Simulation summary

1. Pr2Co2Al intermetallic (C2/c, monoclinic), (1 1 -1) facet: RPBE E_ads(H) from RPBE -0.58 eV, E_ads(N) from RPBE -1.22 eV, RPBE adsorption energy difference E_ads(H) − E_ads(N) 0.64 eV